When the F–Sc complex (F_C–Sc_Si) in 4H-SiC (4H polytype, charge -1, spin 1/2, on the hexagonal site of Si and the quasi-cubic site of C, about Cs symmetry, nucleus: Si with 4 C at 1.88 to 1.90 Å, 5.18 Å from the atom with the most spin, mean of 2 alike) is calculated with r2SCAN on HSE06 geometries, the Voronoi atomic spin population ρ is 0.021 electrons. When the Cd–Cd complex (Cd_Ga–Cd_Ga) in wurtzite GaN (charge +1, spin 3/2, about C1 symmetry, nucleus: Cd with 4 N at 2.11 to 2.19 Å, part of the defect, 2.14 Å from the atom with the most spin) is calculated with PBEsol on HSE06 geometries, the Voronoi atomic spin population ρ is 0.069 electrons. We ran hybrid DFT (HSE06) on the Ge–Zn complex (Ge_In–Zn_In) in cubic In2O3 (charge +1, spin 1/2, on the In site with 6 O at a mean 2.18 Å and the In site with 6 O at a mean 2.19 Å, about C1 symmetry, nucleus: Ge with 6 O at 1.89 to 1.98 Å, part of the defect, 5.23 Å from the atom with the most spin) (remark: a lower, rearranged state exists) and found that its Voronoi atomic spin population ρ is 0.000 electrons. When the C–N complex (C_N–N_O) in sinoite (Si2N2O) (charge -1, spin 1/2, about C1 symmetry, nucleus: Si with 1 O at 1.63 Å, 2 N at 1.72 to 1.74 Å and 1 C at 1.79 Å, 1.79 Å from the atom with the most spin) is calculated with PBEsol on HSE06 geometries, the Voronoi atomic spin population ρ is 0.021 electrons. When Nb on Hf's site next to Sn on Hf's site in monoclinic HfO2 (P21/c) (charge -2, spin 1/2, about C1 symmetry, nucleus: Hf with 7 O at 2.06 to 2.26 Å, 3.42 Å from the atom with the most spin) is calculated with r2SCAN on HSE06 geometries, the Voronoi atomic spin population ρ is 0.007 electrons. We ran hybrid DFT (HSE06) on a Re-for-Ti substitution (Re_Ti) in rutile TiO2 (P42/mnm) (charge 0, spin 3/2, about D2h symmetry, nucleus: Ti with 6 O at 1.93 to 1.99 Å, 3.57 Å from the atom with the most spin, mean of 4 alike) and found that its Voronoi atomic spin population ρ is 0.028 electrons, its s contribution to the site's PAW-sphere spin magnetisation is 0.001 electrons, its PAW-sphere p spin population of the atom is 0.001 electrons and its atomic d spin population ρd (PAW sphere) is 0.027 electrons. We ran PBEsol on HSE06 geometries on substitutional Cd (Cd_Ge) in diamond-cubic Ge (Fd-3m) (at the measured lattice, charge 0, spin 1, about C3v symmetry, nucleus: Ge with 4 Ge at 2.45 Å, 6.12 Å from the atom with the most spin, mean of 6 alike) (remark: probably depends on the cell's size; sensitive to the k-mesh) and found that its Voronoi atomic spin population ρ is 0.017 electrons. We ran PBEsol on HSE06 geometries on the F–P complex (F_O–P_Si) in hafnon (HfSiO4) (charge -1, spin 1/2, about C1 symmetry, nucleus: Hf with 8 O at 2.04 to 2.29 Å, 3.46 Å from the atom with the most spin) (remark: this charge is never the stable one) and found that its Voronoi atomic spin population ρ is 0.007 electrons. We ran hybrid DFT (HSE06) on Pt on In's site in zinc-blende InP (F-43m) (charge +1, spin 1, about Cs symmetry, nucleus: P with 1 Pt at 2.36 Å and 3 In at 2.60 to 2.61 Å, 2.36 Å from the atom with the most spin) (remark: the ground state is unsure) and found that its Voronoi atomic spin population ρ is 0.272 electrons, its s contribution to the site's PAW-sphere spin magnetisation is 0.016 electrons, its PAW-sphere p spin population of the atom is 0.129 electrons and its atomic d spin population ρd (PAW sphere) is 0.004 electrons. We ran hybrid DFT (HSE06) on the La–Zr complex (La_Al–Zr_Al) in α-Al2O3 (charge -1, spin 1, about C1 symmetry, nucleus: La with 8 O at 2.16 to 3.06 Å, part of the defect, 2.79 Å from the atom with the most spin) and found that its Voronoi atomic spin population ρ is 0.291 electrons, its s contribution to the site's PAW-sphere spin magnetisation is 0.004 electrons, its PAW-sphere p spin population of the atom is 0.016 electrons, its atomic d spin population ρd (PAW sphere) is 0.167 electrons and its f component of the site's PAW-sphere spin magnetisation is 0.070 electrons. We ran DD-PBE0 on HSE06 geometries on the S–Zn complex (S_Si–Zn_Si) in diamond cubic Si (charge +1, spin 1/2, about Cs symmetry, nucleus: Si with 4 Si at 2.35 to 2.37 Å, 2.36 Å from the atom with the most spin, mean of 2 alike) (remark: probably depends on the cell's size) and found that its Voronoi atomic spin population ρ is 0.035 electrons. We ran PBEsol on HSE06 geometries on Cl on O's site next to Ta on Zr's site in monoclinic ZrO2 (P21/c) (charge -1, spin 1/2, on the O site with 3 Zr at a mean 2.09 Å, about C1 symmetry, nucleus: Zr with 7 O at 2.07 to 2.30 Å, 3.39 Å from the atom with the most spin) (remark: this charge is never the stable one) and found that its Voronoi atomic spin population ρ is 0.008 electrons. When the Al–Ta complex (Al_Zr–Ta_Hf) in ordered Hf0.5Zr0.5O2 (Pc) (polar orthorhombic phase, Hf and Zr in alternate (001) planes, charge +1, spin 1/2, about C1 symmetry, nucleus: Zr with 7 O at 2.04 to 2.48 Å, 2.48 Å from the atom with the most spin) is calculated with hybrid DFT (HSE06) (remark: a lower, rearranged state exists), the Voronoi atomic spin population ρ is -0.007 electrons, the s contribution to the site's PAW-sphere spin magnetisation is -0.001 electrons and the atomic d spin population ρd (PAW sphere) is -0.005 electrons. When the Be–Ti complex (Be_Al–Ti_Al) in 2H-AlN (charge -1, spin 1/2, about Cs symmetry, nucleus: Al with 4 N at 1.88 to 1.90 Å, 2.94 Å from the atom with the most spin, mean of 2 alike) is calculated with DD-PBE0 on HSE06 geometries, the Voronoi atomic spin population ρ is 0.005 electrons. We ran r2SCAN on HSE06 geometries on the Hf–vacancy complex (Hf_La–Vac_O) in A-La2O3 (charge 0, spin 1/2, on the O site with 4 La at a mean 2.39 Å, about Cs symmetry, nucleus: O with 1 Hf at 2.04 Å and 3 La at 2.38 to 2.47 Å, 2.45 Å from the atom with the most spin, mean of 2 alike) (remark: this charge is never the stable one) and found that its Voronoi atomic spin population ρ is 0.044 electrons. We ran DD-PBE0 on HSE06 geometries on a Rh-for-Ga substitution (Rh_Ga) in monoclinic Ga2O3 (charge +2, spin 1, on the Ga site with 6 O at a mean 2.00 Å, about Cs symmetry, nucleus: Rh with 6 O at 1.91 to 2.01 Å, part of the defect and with the most spin) and found that its Voronoi atomic spin population ρ is 1.092 electrons. When substitutional Co (Co_C) in cubic diamond (C) (charge -2, spin 3/2, about Td symmetry, nucleus: C with 3 C at 1.49 Å and 1 Co at 1.78 Å, 1.78 Å from the atom with the most spin, mean of 4 alike) is calculated with r2SCAN on HSE06 geometries, the Voronoi atomic spin population ρ is 0.146 electrons. When Y on Ge's site next to interstitial H in α-quartz GeO2 (P3121) (charge +1, spin 1/2, about C1 symmetry, nucleus: Y with 7 O at 2.01 to 3.03 Å, part of the defect, 3.03 Å from the atom with the most spin) is calculated with r2SCAN on HSE06 geometries (remark: a lower, rearranged state exists), the Voronoi atomic spin population ρ is -0.002 electrons. When the Zr–Cu complex (Zr_Si–Cu_i) in alpha-quartz SiO2 (P3221) (charge +2, spin 1/2, about C1 symmetry, nucleus: Cu with 4 O at 1.88 to 2.28 Å, part of the defect and with the most spin) is calculated with r2SCAN on HSE06 geometries, the Voronoi atomic spin population ρ is 0.694 electrons. When a Co-for-B substitution (Co_B) in BN (F-43m) (charge 0, spin 1, about Cs symmetry, nucleus: B with 4 N at 1.53 to 1.58 Å, 2.6 Å from the atom with the most spin, mean of 2 alike) is calculated with hybrid DFT (HSE06), the Voronoi atomic spin population ρ is 0.006 electrons, the s contribution to the site's PAW-sphere spin magnetisation is 0.001 electrons and the PAW-sphere p spin population of the atom is 0.001 electrons. When the P–Ti complex (P_Si–Ti_Si) in β-Si3N4 (P63/m) (charge -2, spin 1/2, about C1 symmetry, nucleus: Si with 4 N at 1.68 to 1.75 Å, 3.1 Å from the atom with the most spin, the lower in isotropic coupling's size of 2 such) is calculated with r2SCAN on HSE06 geometries, the Voronoi atomic spin population ρ is 0.015 electrons.